formula	symmetry	functional	cell volume per atom [Å³ per atom]
Ga3Br5	Cmcm, no. 63	r2SCAN+rVV10	30.6